r2SCAN meta-GGA run on C dangling bond (three Si back bonds) near the interface of SiO2 with the polar faces of 4H-SiC, 0.8 Å into the 4H-SiC from interface 2, the C face, (000-1), of 4H-SiC against SiO2, total charge 0, reaction: C-F → bare C + F in a nearby bond (remark: one path at one site in one model; a lower spin state wasn't relaxed; not checked against measurements) finished: E_a,fwd = 4.56 eV